DFT results

formula, symmetry, theory, remark, relative energy E_rel (reference: R3m structure) [meV atom⁻¹]
3C-SiC, No. 216, SCAN, doubtful: it includes the strain energy of another functional's geometry, 1.27